First-principles data

When Rh3Sn (P63/mmc, no. 194) is calculated with r2SCAN, harmonic, the RMS displacement of Sn along one axis at 298 K (r2SCAN) is 0.0685 Å.